[the study of a defect (r²SCAN, along one configuration coordinate)] Mg3V2O8 (Cmce), W on V's site: FWHM of the defect emission band at 300 K = 0.70 eV, total Huang-Rhys (HR) factor of the defect centre = 10.9
[the study of a defect (r²SCAN+rVV10, along one configuration coordinate)] GeSe2 (Fdd2), As on Se's site: FWHM of the defect emission band at 300 K = 0.30 eV, total Huang-Rhys (HR) factor of the defect centre = 9.4
[the study of a defect (r²SCAN, along one configuration coordinate)] GaAl7N8 (Cm), Cd on Ga's site: FWHM of the defect emission band at 300 K = 0.48 eV, total Huang-Rhys (HR) factor of the defect centre = 6.2
[the study of a defect (r²SCAN, along one configuration coordinate)] monoclinic Cu2ZnGeTeS3 (Cm, monoclinic), Os substituting for Cu (Os_Cu): FWHM of the defect emission band at 300 K = 0.27 eV, total Huang-Rhys (HR) factor of the defect centre = 19.3
[the study of a defect (r²SCAN+rVV10, along one configuration coordinate)] orthorhombic C2S2F4 (Pbca, orthorhombic), Sb substituting for S (Sb_S) (remark: relaxed again to a volume 10% smaller than its try's): FWHM of the defect emission band at 300 K = 0.41 eV, total Huang-Rhys (HR) factor of the defect centre = 6.8
[the study of a defect (r²SCAN, along one configuration coordinate)] Ca2Nb2O7 (P21), Ge on Nb's site: FWHM of the defect emission band at 300 K = 0.75 eV, total Huang-Rhys (HR) factor of the defect centre = 28.2
[the study of a defect (r²SCAN+rVV10, along one configuration coordinate)] cubic In3AlAs4 (P-43m, cubic), Mn substituting for In (Mn_In): FWHM of the defect emission band at 300 K = 0.21 eV, total Huang-Rhys (HR) factor of the defect centre = 6.5
[the study of a defect (r²SCAN, along one configuration coordinate)] monoclinic Li5TaO5 (C2/m, monoclinic), N substituting for O (N_O): FWHM of the defect emission band at 300 K = 0.76 eV, total Huang-Rhys (HR) factor of the defect centre = 21.1
[the study of a defect (r²SCAN, along one configuration coordinate)] Ag2GeS3 (Cmc21), V on Ge's site: FWHM of the defect emission band at 300 K = 0.26 eV, total Huang-Rhys (HR) factor of the defect centre = 7.5
[the study of a defect (r²SCAN, along one configuration coordinate)] tetragonal Mg2SnGeP4 (I-4, tetragonal), Co substituting for Sn (Co_Sn): FWHM of the defect emission band at 300 K = 0.21 eV, total Huang-Rhys (HR) factor of the defect centre = 3.4